Computed values

Task: estimate the EAM (force field) result for PtAg3 (space group Pm-3m).
Answer: cell volume per atom 15.9 Å³ per atom